Calculated properties

A two-dimensional (2D) nanosheet of tantalum diselenide (2L, θ = 0°, Se-over-hollow registry) was studied in PBE+D3(BJ), where its density of states within about 0.2 eV of the Fermi energy equals 0.787 states/eV per atom and its bilayer binding energy equals 0.555 J/m^2.